Calculated properties

We ran r2SCAN on an O atom (bonded to 2 In, 1 Ga and 1 Zn at 1.90 to 2.40 Å) in amorphous InGaZnO4 of low density (5.53 g/cm³) (defect-free, quenched sample 1) (remark: such values missed their lab check; a learned potential made the glass) and found that its C_Q(¹⁷O) is 2.89 MHz and its η (EFG) is 0.74.